[PET-OMAD-S (machine-learned potential)] NaN3 in R-3m, at 7.5 GPa: average volume per atom = 11.9 Å^3/atom
[GGA-PBEsol] YSeH in P-6m2, No. 187, +1.6% strain applied along the [11-20] axis: longitudinal sound speed in the polycrystalline material = 5.553 km s⁻¹, v_t (polycrystal) = 3.443 km s⁻¹, θ_D^el = 447.1 K